HSE06 run on Ba2Mg4In3Ga intermetallic (C222), gold at the indium position (4-fold site), 1 in 9 finished: average DOS within approximately ±0.4 eV of the Fermi level = 0.490 states/eV per atom
rVV10 run on NbW3S5Te3 (P3m1), neutral tungsten-on-tellurium antisite defect (site 1 of 3), 36-atom cell, from the pure elements finished: formation enthalpy = 3.77 eV
PBEsol run on Ta4MoCr intermetallic (P4/mmm), (110) surface, 11.2 Å film finished: specific surface energy = 2.78 J/m²
PBEsol run on MgSc5Zn4 intermetallic (P4/mmm) finished: average DOS within approximately ±0.2 eV of the Fermi level = 0.987 states/eV per atom, G_Hill = 38.44 GPa, Hill Young's modulus EH = 97.75 GPa, elastic stiffness c11 = 107.5 GPa, elastic stiffness c12 = 53.87 GPa, elastic stiffness c13 = 61.15 GPa